{"formula": "Pb2CdSSe2", "sg": "Imm2", "xc": "HSE06", "remark": "doubtful", "electron band mass [m0]": 0.18}
{"formula": "LiLaTe2", "sg": "R-3m", "xc": "r2SCAN", "electron band mass [m0]": 0.45}
{"formula": "Na2HgBr3Cl", "sg": "Cm", "xc": "LDA", "electron band mass [m0]": 0.28}
{"formula": "SrSn4Se5", "sg": "Immm", "xc": "LAK", "electron band mass [m0]": 0.17}
{"formula": "TlAl3P4", "sg": "P3m1", "xc": "PBEsol", "electron band mass [m0]": 0.38}
{"formula": "BeCu2SnSe2S2", "sg": "C2", "xc": "PBEsol", "remark": "doubtful: the gap is so narrow that the bands may be inverted", "electron band mass [m0]": 0.08}
{"formula": "NaRbTe", "sg": "F-43m", "xc": "r2SCAN", "electron band mass [m0]": 0.28}
{"formula": "Y3Tl3S3TeSe2", "sg": "Cm", "xc": "rev-vdW-DF2", "remark": "doubtful", "electron band mass [m0]": 1.29}